Simulation summary

Nb2AcCsO7 [P4/mmm]
functional: HSE
enthalpy of formation: -2.95 eV/atom

InBiS3 [P2_1/m]
functional: vdW-DF-cx
enthalpy of formation: -0.50 eV/atom

kochkarite (PbBi4Te7) [P-3m1]
functional: HSE06+D3
enthalpy of formation: -0.29 eV/atom
expt.: formation enthalpy -223 kJ/mol

cubic GaP
functional: r²SCANh
enthalpy of formation: -0.55 eV/atom
expt.: formation enthalpy -102 kJ/mol (cubic)

Al3Nb12Ta [Pmmm]
functional: r²SCAN
enthalpy of formation: -0.19 eV/atom

2H-CoAgO2 [P6_3/mmc]
functional: r²SCAN+rVV10
enthalpy of formation: -1.04 eV/atom

o-Zr3N4
functional: r²SCAN
enthalpy of formation: -1.81 eV/atom

Ru2W [P2_1/m]
functional: r²SCAN+rVV10
enthalpy of formation: -0.01 eV/atom

IrYGe [Pnma]
functional: r²SCAN
enthalpy of formation: -1.02 eV/atom

PtSi2 [Pnnm]
functional: r²SCAN
enthalpy of formation: -0.42 eV/atom

HfZn2O4 [P4_122]
functional: r²SCAN0
enthalpy of formation: -2.57 eV/atom

Ba2Ca2Bi2S [I4/mmm]
functional: HSE
enthalpy of formation: -1.48 eV/atom

Ti10ZrHf [P-6m2]
functional: r²SCAN
enthalpy of formation: 0.05 eV/atom

Ag2Mg4Ca [I4/mmm]
functional: r²SCAN
enthalpy of formation: -0.08 eV/atom

Cs2Te3 [Pnma]
functional: HSEsol
enthalpy of formation: -0.85 eV/atom

MoCa3O6 [P2_1/c]
functional: HSE
enthalpy of formation: -2.71 eV/atom

B2 AuLu
functional: r²SCAN
enthalpy of formation: -0.92 eV/atom

MgSiAsP [I2_12_12_1]
functional: HSE
enthalpy of formation: -0.44 eV/atom

zinc-blende MnTe
functional: r²SCAN
enthalpy of formation: -0.59 eV/atom
expt.: MnTe (P63/mmc): formation enthalpy -26.2 kcal/mol (298 K, vaporisation measurements)

Ruddlesden-Popper MnSr2O4
functional: r²SCAN
enthalpy of formation: -2.77 eV/atom

X2-Sc2SiO5 [C2/c]
functional: r²SCANh
enthalpy of formation: -3.60 eV/atom

ZnRu3Si2 [P-3m1]
functional: r²SCAN
enthalpy of formation: -0.50 eV/atom

VBi3O7 [P-1]
functional: r²SCAN+rVV10
enthalpy of formation: -1.80 eV/atom

Ba7LaRh3 [Cm]
functional: vdW-DF-cx
enthalpy of formation: -0.22 eV/atom